formula & system & method & Co 3d character of the added electron's orbital in the geometry-optimised anion [%] & C 2p character of the added electron's orbital in the geometry-optimised anion [%] & O 2p character of the added electron's orbital in the geometry-optimised anion [%] & C 2s character of the added electron's orbital in the geometry-optimised anion [%] & RMS orbital radius of the additional electron in the relaxed negative ion [Å] \\
\hline
gaseous Co(CF3)(CO)3 & name: tricarbonyl(trifluoromethyl)cobalt & ωB97M-V//ωB97X-D3(BJ) & 70 & 15 & 7 & 4 & 1.4 \\